First-principles data

With LAK + Landauer transport, we obtain for magnesium at the symmetric [-111] tilt boundary Σ13 (431) of bcc molybdenum (substitutional at Mo site, 3.95 solute atoms/nm²) (remark: the same calculation in r2SCAN missed its lab check on pure metals' clean boundaries; may not be converged) an additional specific resistance due to the solute of 0.184 fΩ m², a specific resistance of 1.05 fΩ m², a mean electron reflection probability of 54.4 % and a Landauer G/A of 0.5192 ×10¹⁵ S/m².
Calculations on a germanium substitutional on aluminum neighboring a nitrogen substitutional on oxygen (GeAl–NO) in alpha-Al2O3 in R-3c, No. 167 (spin-1/2 center with charge -1 and roughly C1 symmetry) with DD-PBE0 on HSE06 geometries (remark: this charge is never the stable one) yield a total spin population on the Al atoms of 0.02 electrons, a total spin population on the Ge atoms of 0.43 electrons, a total spin population on the N atoms of 0.10 electrons and a total spin population on the O atoms of 0.45 electrons.